Simulation summary

Ag3AuS2 (space group R-3m)
functional: r²SCAN
energy of formation: -0.10 eV per atom

Sc3SiTe2 (space group P-3m1)
functional: r²SCAN
energy of formation: -1.16 eV per atom

SrAg2Se2 (space group P-3m1)
functional: r2SCAN+rVV10
energy of formation: -1.02 eV per atom

HoAgBi2 (space group P4/nmm)
functional: r2SCAN+rVV10
energy of formation: -0.51 eV per atom